Calculated properties

r2SCAN predicts that Fe2Pt8Al (C2/m, no. 12) has a DOS at the Fermi level (SOC included) of 0.67 per eV per atom and a cohesion energy calculated with SO coupling of 5.28 eV/atom.
r2SCAN+rVV10 gives Cs3BaCa2Cl9 (P-3m1, no. 164) a density-of-states mass of conduction electrons of 0.44 m0, a Nc at 300 K of 7.3e+18 cm⁻³, an energy distance from the lowest conduction band to the next of 0.26 eV, a hole effective mass of 3.1 m0, a hole DOS effective mass of 8.8 m0 and a valence-band effective DOS at 300 K of 6.6e+20 cm⁻³.
r2SCAN gives Y3Ga2Si2 (C2/m) an average QTAIM atomic volume of Y of 16.9 Å^3, an average QTAIM atomic volume of Ga of 22.7 Å^3 and an average QTAIM atomic volume of Si of 27.6 Å^3.
r2SCAN gives Hf3Rh2PdGaAl2 (Amm2, no. 38) (remark: metallic, and in good metals electrons carry most of the heat) a Pugh's ratio B/G of 2.79, a speed of sound (longitudinal) of 4.76 km/s, a transverse sound velocity of 2.34 km/s, an average sound velocity of 2.63 km/s, a Debye temperature (ΘD) of 306 K and a glass limit of κ_lat of 0.80 W/(m K).
r2SCAN gives Sc3Co2NiSn3 (P-62m, no. 189) a mean atoms-in-molecules (AIM) charge on Sc of 1.49 e, a mean atoms-in-molecules (AIM) charge on Co of -1.09 e, a mean atoms-in-molecules (AIM) charge on Ni of -0.81 e and a mean atoms-in-molecules (AIM) charge on Sn of -0.50 e.
r2SCAN gives Y3Co6Sn5 (Immm, no. 71) a DOS at the Fermi level (SOC included) of 0.64 per eV per atom.
r2SCAN+rVV10 predicts that Ba2Cu2UTe5 (C2/m, no. 12) has a magnetic moment of 0.00 μB per atom.
r2SCAN predicts that Tl2OsO2F4 (C2/m, no. 12) has an electron mass parallel to the b-axis of 1.0 m0, an electron effective mass along [101] of 1.6 m0 and an electron mass 25° off the c-axis of 17 m0.
r2SCAN+rVV10 predicts that Ba2GaSnS5 (Cmc21, no. 36) has a DOS at the Fermi level (SOC included) of 0.32 per eV per atom.
r2SCAN gives Mg4PdAg3 (P4/mmm, no. 123) a heat of formation of -0.34 eV/atom.
r2SCAN gives NaMg3Al6Si6O18(BO3)3(OH)4 (R3m, no. 160) a mh* (ab plane) of 3.3 m0 and an effective hole mass along the crystallographic c axis of 23 m0.
r2SCAN gives Mg4IrAu2 (R-3m, no. 166) a B0 of 87 GPa.
r2SCAN gives Ce2Fe17C3 (R-3m, no. 166) an average volume per atom of 12.7 Å³/atom.
HSE06 gives TlPbCoCl5 (C2/c, no. 15) a highest Co on-site moment magnitude within atom-centered spheres of 2.61 Bohr magnetons.
r2SCAN+U predicts that LiTiSi2O6 pyroxene has a me* of 13.00 m0.
HSE06 gives C10H16N4Se3 (P21) a calculated min. direct gap of 3.23 eV and a calculated Eg^SOC of 3.05 eV.